| formula | space group | system | theory | remark | computed band-gap energy [eV] | lab value |
|---|---|---|---|---|---|---|
| Sc5SbTe4 | Immm, no. 71 | - | PBEsol | - | 0.00 | - |
| B27 titanium monosilicide | - | [010]–[001] shear strain: +3% | HSE06 | - | 0.00 | unstrained TiSi (Pnma): band gap = 0 eV (metallic, no gap) |
| Pb3BeSSe3 | Cm, no. 8 | - | HISS | - | 1.63 | - |
| HfZr2SiO8 | Immm, no. 71 | - | HSE06@PBE | - | 4.39 | - |
| Ca3MgZn3 | Imm2, no. 44 | - | r2SCAN+SOC | - | 0.00 | - |
| TaMo | Fd-3m, no. 227 | - | PBEsol+SOC | - | 0.00 | - |
| MoH3F3 | R3m, no. 160 | at 12 gigapascals | evGW0@r2SCAN | - | 5.47 | - |
| 2H-YCuO2 | P63/mmc | -1.5% biaxial strain in the (0001) plane | vdW-DF-cx | - | 2.72 | unstrained YCuO2 (phase not stated): optical gap = 3.5 eV |
| Pd2Ge | P4/nmm, no. 129 | (001) in-plane biaxial strain of +1.2% | SG4 | - | 0.00 | - |
| SrGe5Te6 | C2/m, no. 12 | with the lattice vectors of SrSn5Te6 | r2SCANh | - | 1.29 | - |
| Mg2HfGeO6 | R3, no. 146 | - | r2SCAN | - | 4.80 | - |
| Lu2AlNbO7 | Cm, no. 8 | +1.6% equibiaxial strain in (001), other strain components zero | HSE06@PBE | - | 6.03 | - |
| Ba2MgAgAl4 | C2/m | +1.6% uniaxial strain along [010], other dimensions held | HSE06 | - | 0.00 | - |
| TiRuAl | Amm2, no. 38 | +1.5% [001] uniaxial strain | r2SCAN+rVV10 | - | 0.00 | - |
| FeGa2 | Fddd | - | PBE0 | doubtful: the step to a band edge, which was taken from another method's bands, may not hold here | 1.22 | - |
| Pb3CdSe4 | P4/mmm | - | PBEsol | - | 0.00 | - |
| Rb2I3BrF2 | Amm2, no. 38 | Amm2 atomic arrangement with 0% mixed pairs | optB88-vdW | - | 0.91 | - |
| PbNbO3 | Pm-3m, no. 221 | with the lattice vectors of PbTiO3 | r2SCAN | - | 0.00 | - |
| Pb3CdSe2Te2 | R-3m, no. 166 | (11-20) in-plane biaxial strain of -1.5% | HSE06 | - | 0.96 | - |
| Tl2MnF4 | I4/mmm | - | HSE06 | - | 2.68 | - |
| C4H9N7 | P2_1/m, no. 11 | at 4 gigapascals | rVV10 | - | 4.36 | - |
| C10H12N2O8S2 | P-1 | at 0.5 GPa | r2SCANh | - | 4.87 | - |
| Au3PdIn2 | P3m1 | - | HSE06 | - | 0.00 | - |
| Cs2AgSnBr5Cl | I4mm | - | HSE06 | - | 0.00 | - |